Simulation summary

Compound	Case	Theory	Remark	Excess energy per surface area (mean of both faces, relative to the crystal and free HF at 0 K) [J/m²]	Energy relative to the bulk monoclinic (P21/c) phase and free HF at 0 K [meV per cation]
free-standing (011) slab of polar orthorhombic (Pca21) HfO2 with 8 cation layers	polar axis c, with 1 HF taken up on each face per 37 Å² cell	one-shot HSE06 on r2SCAN+rVV10 orbitals and geometries	not checked against measurements; includes the effect of the field from its faces' net charge; it may have no barrier to the lower form; only metastable	0.662	263.6